DFT results

Within r2SCAN, orthorhombic Zr-Co-Ga compound ZrCo2Ga3 (Cmcm) is found to have a Ga 4p orbital occupancy per atom of 2.3 and an occupied Ga 4p band centre relative to E_F of -3.89 eV. triclinic C24H20Cl2CuN4O4 (P-1) was studied in r²SCAN+rVV10, where its C 2p orbital occupancy per atom equals 2.6, its centroid of the occupied C 2p PDOS (E_VBM = 0) equals -5.52 eV, its O 2p orbital occupancy per atom equals 4.8, its centroid of the occupied O 2p PDOS (E_VBM = 0) equals -4.02 eV, its Cl 3p orbital occupancy per atom equals 5.7 and its centroid of the occupied Cl 3p PDOS (E_VBM = 0) equals -1.31 eV. Within r2SCAN, tetragonal Y-Au-Ga-Al compound Y2Au3Ga4Al (P-4m2) is found to have an Y 4d orbital occupancy per atom of 2.0, an occupied Y 4d band centre relative to E_F of -2.48 eV, an Au 5d orbital occupancy per atom of 9.5, an occupied Au 5d band centre relative to E_F of -5.48 eV, a Ga 4s orbital occupancy per atom of 1.1 and an occupied Ga 4s band centre relative to E_F of -6.94 eV. Within r²SCAN+rVV10, triclinic AuTeBr7 (P-1) is found to have an Au 5d orbital occupancy per atom of 9.2, a centroid of the occupied Au 5d PDOS (E_VBM = 0) of -3.90 eV, a Te 5s orbital occupancy per atom of 1.9, a centroid of the occupied Te 5s PDOS (E_VBM = 0) of -11.20 eV, a Te 5p orbital occupancy per atom of 2.9 and a Br 4p orbital occupancy per atom of 5.3. hexagonal Ta4GeB3 (P63/mmc) was studied in r2SCAN, where its B 2p orbital occupancy per atom equals 2.5 and its occupied B 2p band centre relative to E_F equals -3.35 eV. NiPdCuSn (F-43m) was studied in r2SCAN, where its Sn 5s orbital occupancy per atom equals 1.4, its occupied Sn 5s band centre relative to E_F equals -8.60 eV, its Sn 5p orbital occupancy per atom equals 3.0 and its occupied Sn 5p band centre relative to E_F equals -4.19 eV. Within r2SCAN, monoclinic Fr2ThF7 (francium thorium fluoride) (C2/c) is found to have a Th 6d orbital occupancy per atom of 1.1, a centroid of the occupied Th 6d PDOS (E_VBM = 0) of -2.25 eV, a Th 5f orbital occupancy per atom of 0.5, a centroid of the occupied Th 5f PDOS (E_VBM = 0) of -1.32 eV, a F 2p orbital occupancy per atom of 5.5 and a centroid of the occupied F 2p PDOS (E_VBM = 0) of -1.28 eV. monoclinic AcMn2I8 (actinium manganese iodide) (C2/m) was studied in r²SCAN+U+rVV10, where its Mn 3d orbital occupancy per atom equals 5.3, its centroid of the occupied Mn 3d PDOS (E_VBM = 0) equals -3.64 eV, its Ac 6d orbital occupancy per atom equals 1.8, its Ac 5f orbital occupancy per atom equals 0.5, its centroid of the occupied Ac 5f PDOS (E_VBM = 0) equals -2.17 eV and its I 5p orbital occupancy per atom equals 5.3. BaSr2Ti2O7 (I4/mmm) was studied in r2SCAN, where its Ba 5p orbital occupancy per atom equals 5.9, its centroid of the occupied Ba 5p PDOS (E_VBM = 0) equals -10.04 eV, its Ti 3d orbital occupancy per atom equals 2.0, its centroid of the occupied Ti 3d PDOS (E_VBM = 0) equals -3.01 eV, its O 2p orbital occupancy per atom equals 5.1 and its centroid of the occupied O 2p PDOS (E_VBM = 0) equals -1.94 eV. Within r2SCAN, rhombohedral Rb2PaU3O12 (rubidium protactinium uranium oxide) (R-3m) is found to have a U 6d orbital occupancy per atom of 1.6, an occupied U 6d band centre relative to E_F of -4.98 eV, a U 5f orbital occupancy per atom of 2.5, an occupied U 5f band centre relative to E_F of -3.39 eV, an O 2p orbital occupancy per atom of 4.6 and an occupied O 2p band centre relative to E_F of -3.89 eV. triclinic Cu2Cs2Sb2Se5 (P-1) was studied in r²SCAN+rVV10, where its Sb 5p orbital occupancy per atom equals 2.7, its Se 4p orbital occupancy per atom equals 4.8 and its centroid of the occupied Se 4p PDOS (E_VBM = 0) equals -3.04 eV. Within r2SCAN, cubic Sc-Ag-Zn-Ga compound ScAgZnGa (F-43m) is found to have a Sc 3d orbital occupancy per atom of 2.2, an occupied Sc 3d band centre relative to E_F of -2.21 eV, an Ag 4d orbital occupancy per atom of 9.8, an occupied Ag 4d band centre relative to E_F of -5.52 eV, a Zn 3d orbital occupancy per atom of 10 and an occupied Zn 3d band centre relative to E_F of -7.90 eV. orthorhombic Hf-Ga-Al compound HfGa3Al2 (Cmmm) was studied in r2SCAN, where its Hf 5d orbital occupancy per atom equals 3.4, its occupied Hf 5d band centre relative to E_F equals -2.79 eV, its Ga 4s orbital occupancy per atom equals 1.1, its occupied Ga 4s band centre relative to E_F equals -6.56 eV, its Ga 4p orbital occupancy per atom equals 2.1 and its occupied Ga 4p band centre relative to E_F equals -4.19 eV. Within r²SCAN+rVV10, monoclinic Cs2RbTlBr6 (cesium rubidium thallium bromide) (P21/c) is found to have a Cs 5p orbital occupancy per atom of 6.0, a centroid of the occupied Cs 5p PDOS (E_VBM = 0) of -6.30 eV, a Rb 4p orbital occupancy per atom of 6.0, a centroid of the occupied Rb 4p PDOS (E_VBM = 0) of -8.98 eV, a Tl 6s orbital occupancy per atom of 1.1 and a centroid of the occupied Tl 6s PDOS (E_VBM = 0) of -5.21 eV. Within r2SCAN, monoclinic KNaTl2O2 (potassium sodium thallium oxide) (Cm) is found to have an O 2p orbital occupancy per atom of 5.0 and a centroid of the occupied O 2p PDOS (E_VBM = 0) of -1.96 eV. Within r2SCAN, cubic Sr-Mg-Ir compound SrMg3Ir (Pm-3m) is found to have an Ir 5d orbital occupancy per atom of 8.9 and an occupied Ir 5d band centre relative to E_F of -2.32 eV. KOsONBr5 (P-1) was studied in r²SCAN+rVV10, where its K 3p orbital occupancy per atom equals 6.0, its centroid of the occupied K 3p PDOS (E_VBM = 0) equals -12.22 eV, its Os 5d orbital occupancy per atom equals 5.9, its centroid of the occupied Os 5d PDOS (E_VBM = 0) equals -3.22 eV, its O 2p orbital occupancy per atom equals 3.9 and its centroid of the occupied O 2p PDOS (E_VBM = 0) equals -6.92 eV. Within r2SCAN, rhombohedral Pu-Rh-Ga compound Pu2Rh3Ga (R-3m) is found to have a Pu 6d orbital occupancy per atom of 2.3, an occupied Pu 6d band centre relative to E_F of -2.90 eV, a Pu 5f orbital occupancy per atom of 5.3, an occupied Pu 5f band centre relative to E_F of -1.29 eV, a Rh 4d orbital occupancy per atom of 8.2 and an occupied Rh 4d band centre relative to E_F of -2.61 eV. CuC5NH5Cl3 (P-1) was studied in r²SCAN+rVV10, where its C 2p orbital occupancy per atom equals 2.6, its centroid of the occupied C 2p PDOS (E_VBM = 0) equals -5.71 eV, its Cl 3p orbital occupancy per atom equals 5.6 and its centroid of the occupied Cl 3p PDOS (E_VBM = 0) equals -2.05 eV. monoclinic La-Y-Ru compound La2Y2Ru (C2/m) was studied in r2SCAN, where its La 5d orbital occupancy per atom equals 2.3, its occupied La 5d band centre relative to E_F equals -1.56 eV, its La 4f orbital occupancy per atom equals 0.2, its occupied La 4f band centre relative to E_F equals -1.60 eV, its Y 4d orbital occupancy per atom equals 1.8 and its occupied Y 4d band centre relative to E_F equals -1.29 eV. Within r2SCAN, trigonal ZnY6Ge2S14 (P3) is found to have an Y 4d orbital occupancy per atom of 1.7, a Zn 3d orbital occupancy per atom of 10, a centroid of the occupied Zn 3d PDOS (E_VBM = 0) of -6.09 eV, a Ge 4s orbital occupancy per atom of 1.2, a centroid of the occupied Ge 4s PDOS (E_VBM = 0) of -10.02 eV and a Ge 4p orbital occupancy per atom of 2.2. La2Fe2P2N (C2/m) was studied in r2SCAN, where its P 3p orbital occupancy per atom equals 3.8, its occupied P 3p band centre relative to E_F equals -3.92 eV, its N 2p orbital occupancy per atom equals 4.1 and its occupied N 2p band centre relative to E_F equals -4.55 eV. Within r2SCAN, tetragonal La-Ti-Ir-Ga compound LaTiIr2Ga (I-4m2) is found to have an Ir 5d orbital occupancy per atom of 8.0, an occupied Ir 5d band centre relative to E_F of -3.06 eV, a Ga 4s orbital occupancy per atom of 1.2, an occupied Ga 4s band centre relative to E_F of -7.32 eV, a Ga 4p orbital occupancy per atom of 2.2 and an occupied Ga 4p band centre relative to E_F of -3.55 eV. monoclinic LaYCrN4 (lanthanum yttrium chromium nitride) (P21/m) was studied in r2SCAN, where its Cr 3d orbital occupancy per atom equals 4.1, its centroid of the occupied Cr 3d PDOS (E_VBM = 0) equals -3.45 eV, its N 2p orbital occupancy per atom equals 3.9 and its centroid of the occupied N 2p PDOS (E_VBM = 0) equals -2.21 eV. Within r2SCAN, tetragonal Fe-Pd-Pt compound FePd2Pt (P4/mmm) is found to have a Fe 3d orbital occupancy per atom of 6.3, an occupied Fe 3d band centre relative to E_F of -4.14 eV, a Pd 4d orbital occupancy per atom of 9.3, an occupied Pd 4d band centre relative to E_F of -3.15 eV, a Pt 5d orbital occupancy per atom of 9.1 and an occupied Pt 5d band centre relative to E_F of -3.32 eV. Within r2SCAN, hexagonal LaCuO2 (lanthanum copper oxide) (P63/mmc) is found to have a La 5d orbital occupancy per atom of 1.2, a centroid of the occupied La 5d PDOS (E_VBM = 0) of -3.12 eV, a La 4f orbital occupancy per atom of 0.2, a centroid of the occupied La 4f PDOS (E_VBM = 0) of -2.06 eV, a Cu 3d orbital occupancy per atom of 9.5 and a centroid of the occupied Cu 3d PDOS (E_VBM = 0) of -1.04 eV. Within r2SCAN, tetragonal LiMgScF6 (lithium magnesium scandium fluoride) (P42nm) is found to have a Sc 3d orbital occupancy per atom of 1.0, a centroid of the occupied Sc 3d PDOS (E_VBM = 0) of -2.17 eV, a F 2p orbital occupancy per atom of 5.7 and a centroid of the occupied F 2p PDOS (E_VBM = 0) of -1.45 eV. hexagonal Co-Pt compound CoPt3 (P-6m2) was studied in r2SCAN, where its Co 3d orbital occupancy per atom equals 7.6, its occupied Co 3d band centre relative to E_F equals -3.07 eV, its Pt 5d orbital occupancy per atom equals 9.0 and its occupied Pt 5d band centre relative to E_F equals -3.56 eV. orthorhombic Y3Ag4Si4 (yttrium silver silicide) (Immm) was studied in r2SCAN, where its Y 4d orbital occupancy per atom equals 2.1, its occupied Y 4d band centre relative to E_F equals -2.35 eV, its Ag 4d orbital occupancy per atom equals 9.7, its occupied Ag 4d band centre relative to E_F equals -5.65 eV, its Si 3p orbital occupancy per atom equals 3.3 and its occupied Si 3p band centre relative to E_F equals -2.90 eV. triclinic LaInSn2Cl8 (lanthanum indium tin chloride) (P-1) was studied in r²SCAN+rVV10, where its Sn 5s orbital occupancy per atom equals 1.9, its centroid of the occupied Sn 5s PDOS (E_VBM = 0) equals -4.70 eV, its Sn 5p orbital occupancy per atom equals 1.4, its Cl 3p orbital occupancy per atom equals 5.4 and its centroid of the occupied Cl 3p PDOS (E_VBM = 0) equals -2.72 eV. Within r2SCAN, orthorhombic Zr-Ga compound Zr3Ga5 (Cmcm) is found to have a Zr 4d orbital occupancy per atom of 3.2, an occupied Zr 4d band centre relative to E_F of -2.12 eV, a Ga 4s orbital occupancy per atom of 1.0, an occupied Ga 4s band centre relative to E_F of -6.84 eV, a Ga 4p orbital occupancy per atom of 2.2 and an occupied Ga 4p band centre relative to E_F of -3.37 eV. Within r²SCAN+rVV10, orthorhombic SmTe3 (samarium tritelluride) (Cmcm) is found to have a Sm 5d orbital occupancy per atom of 2.1, a Te 5s orbital occupancy per atom of 1.8, an occupied Te 5s band centre relative to E_F of -11.09 eV, a Te 5p orbital occupancy per atom of 4.2 and an occupied Te 5p band centre relative to E_F of -2.70 eV.